Calculated properties

Compound; Symmetry; Functional; Vibrational frequency with the highest IR intensity [1/cm]; Integrated intensity of the strongest infrared absorption band [km/mol]; sum of IR intensities [km/mol]; Largest ωLO among the polar modes [1/cm]
Mg4HgS5; R3m; DFT-r2SCAN; 328; 1121; 3800; 422
hexagonal Er3CuSnS7; P6_3, No. 173; DFT-r2SCAN; 204; 1127; 4481; 401